| Compound | Symmetry | System | Theory | Remark | Result |
|---|---|---|---|---|---|
| 2H-tin disulfide | P-3m1 | Pt at the Sn position (Pt(Sn)), 1 in 9 | HSE06+D3(BJ) | doubtful: it includes the strain energy of another functional's geometry | substitution energy 0.11 eV |
| Ga2MnWO8 | Cmmm | - | DFT (PBEsol) | - | largest spin moment on one atom 2.460 μB |
| Ga4BAs4Sb | R3m | (11-20) surface, 7.9 Å film | r2SCAN+SOC | doubtful: it includes the strain energy of another functional's geometry | surface energy 0.46 J/m² |
| Cr3WMo2C6 | P3m1 | Mn at the Cr position (Mn(Cr)) (site 2 of 3), 16.7% Mn | HSE06 hybrid DFT | - | density of states within about 0.4 eV of the Fermi level 0.208 states/eV per atom |
| ScCu4P2 | - | (11-20) film, about 8 Å thick (on the ordered crystal's own axes) | DFT (PBEsol) | - | work function 4.32 eV |
| MoIr3Al2 (110) | P4/mmm | 12.2 Å film | HSE06 hybrid DFT | - | density of states within about 0.2 eV of the Fermi level 0.325 states/eV per atom |
| LuAgTe2 (100) | P-421m | 10.3 Å film | SevenNet-0 (machine-learned potential) | - | surface energy 0.35 J/m² |
| TiCuAl6 | P4/mmm | neutral interstitial B atom (B(i)), 32-atom cell, from the pure elements | SCAN | doubtful: it includes the strain energy of another functional's geometry | defect formation energy 0.59 eV |